Calculated properties

Calculations on the reaction Mo(CH2CHCH2)Cp(CO)2* → Mo(CH2CHCH)Cp(CO)2* + H* on Mo(110) precovered with 4.6 O per nm² (supercell area of 1.75 nm²) with harmonic transition-state theory on RPBE//rev-vdW-DF2 (remark: any barrier to entering the layer is left out; may be too fast, as any rise to the separated fragments isn't counted) yield a log10 of the reactive sticking probability at 300 °C, assuming no blocking by the layer of 0.0.
Calculations on CH3OH* → CH2OH* + H* on Ru(0001) with 1.3 1,5-cyclooctadiene molecules per nm² preadsorbed (1.59 nm² cell, cod: 1,5-cyclooctadiene) with harmonic transition-state theory on RPBE//rev-vdW-DF2 (remark: any barrier to entering the layer is left out) yield a log10 of the reactive sticking probability at 300 °C, assuming no blocking by the layer of -11.8.